First-principles data

Mn2V3O8 [C2/m] | r2SCAN+rVV10 | net magnetic moment μ: 0.00 Bohr magnetons per atom
BeCr2O4 [Pnma] | r2SCAN+U | net magnetic moment μ: 0.00 Bohr magnetons per atom
ZnFeGe2O6 [C2/c] | r2SCAN+U | net magnetic moment μ: 0.00 Bohr magnetons per atom
BaGa2Sb2O7 [C2] | r2SCAN+rVV10 | net magnetic moment μ: 0.00 Bohr magnetons per atom